DFT results

| Formula | Symmetry | Case | Method | Result |
|---|---|---|---|---|
| tetragonal Rh2IrPtAl4 | P4/mmm | - | r2SCAN | ΔH_f -1.08 eV atom⁻¹ |
| orthorhombic Mn2PN3 | Cmc2_1 | element: Mn | r2SCAN+U+V (U and V by linear response) | highest r2SCAN+U+V on-site magnetic moment 4.03 μB |
| Au2TcCl6 | P-1 | - | r2SCAN+rVV10 | ΔH_f -0.66 eV atom⁻¹ |
| rhombohedral Ca2LuNbO6 | R3 | - | r2SCANh | computed band gap 5.18 eV |